Calculated properties

monoclinic CaO2(10-1) surface in C2/c, monoclinic (top layer O, then Ca) was studied in r2SCAN, where its outer atoms move out from slab middle (O) equals 0.01 Å.

Within r2SCAN, the (01-18) surface of Ti4C3O in R-3m (ending in Ti4C3O over Ti4C3O) is found to have an outer atoms move out from slab middle (C) of 0.06 Å and an outer atoms move out from slab middle (O) of -0.07 Å.

Within r2SCAN, tetragonal Sc5NiZn4(105) surface in P4/mmm, tetragonal (top layer Sc5NiZn4, then Sc5NiZn4) is found to have an outer atoms move out from slab middle (Zn) of -0.04 Å and an outer atoms move out from slab middle (Ni) of -0.40 Å.

orthorhombic BaAu2GeSe4(001) surface in I222, orthorhombic (top layer AuSe2, then BaGe) was studied in r²SCAN+rVV10, where its outer atoms move out from slab middle (Se) equals 0.08 Å and its outer atoms move out from slab middle (Au) equals 0.03 Å.

monoclinic Nb3VO8(010) surface in Cm, monoclinic (top layer Nb3VO8, then Nb3VO8) was studied in r2SCAN, where its outer atoms move out from slab middle (V) equals -0.02 Å.

Within r2SCAN, tetragonal ordered Mg0.25Cd0.25Zn0.5O(001) surface in I-42m, tetragonal (top layer a half-occupied layer of Zn, then 2 O) is found to have an outer atoms move out from slab middle (Zn) of -0.59 Å.

Within r2SCAN, monoclinic BaSn(AsO4)2(11-2) surface in C2/m, monoclinic (top layer O, then O and O) is found to have an outer atoms move out from slab middle (O) of -0.20 Å.

tetragonal ordered Hg0.5Zn0.5Te(100) surface in P-4m2, tetragonal (top layer a half-occupied layer of ZnTe, then HgTe) was studied in r²SCAN+rVV10, where its outer atoms move out from slab middle (Zn) equals -0.55 Å and its outer atoms move out from slab middle (Te) equals 0.24 Å.